Q: What does HSE06 + spin-orbit coupling give for electrons in the conduction band of PdBa2H4 (#62)?
A: The highest power factor over relaxation time (with a coefficient of at least 100 microvolt per K, 300 K) is 13 ×10¹⁰ W/(m K² s).